{"compound": "NbCrN", "space_group": "P4/nmm", "system": "+3% shear strain between [100] and [001]", "method": "SOGGA", "electronic DOS in a window of about ±0.2 eV centered on the Fermi energy [states/eV per atom]": 0.373, "strain energy [meV/atom]": 4.037, "shear stress [GPa]": 3.951}
{"compound": "infinite-layer LaNiO2", "system": "-2.4% biaxial strain in the (001) plane", "method": "HSEsol", "electronic DOS in a window of about ±0.2 eV centered on the Fermi energy [states/eV per atom]": 0.081, "spin polarization around the Fermi energy [%]": 65.56, "maximum local spin moment [Bohr magnetons]": 0.944}
{"compound": "CrIrSe", "space_group": "Cmcm", "method": "r²SCAN+rVV10", "electronic DOS in a window of about ±0.2 eV centered on the Fermi energy [states/eV per atom]": 0.403}
{"compound": "Mg5TiSn2", "space_group": "C222", "system": "on the lattice of Mg5TiAl2", "method": "PBEsol", "electronic DOS in a window of about ±0.2 eV centered on the Fermi energy [states/eV per atom]": 0.583, "spin polarization around the Fermi energy [%]": 1.53, "maximum local spin moment [Bohr magnetons]": 0.809}
{"compound": "La2AuGe", "space_group": "Amm2", "method": "HISS", "electronic DOS in a window of about ±0.2 eV centered on the Fermi energy [states/eV per atom]": 0.594, "average band velocity magnitude at E_F [10⁵ m/s]": 3.330}
{"compound": "Ti2AgH2", "space_group": "I4/mmm", "system": "on the lattice of Ti2FeH2", "method": "r2SCAN", "electronic DOS in a window of about ±0.2 eV centered on the Fermi energy [states/eV per atom]": 0.931}
{"compound": "In6Al2O", "space_group": "Fm-3m", "system": "on the lattice of Sc6Al2O", "method": "HSE03", "remark": "doubtful", "electronic DOS in a window of about ±0.2 eV centered on the Fermi energy [states/eV per atom]": 0.359}
{"compound": "Ta2W3CN4", "space_group": "P3m1", "method": "PBEsol+SOC", "electronic DOS in a window of about ±0.2 eV centered on the Fermi energy [states/eV per atom]": 0.318}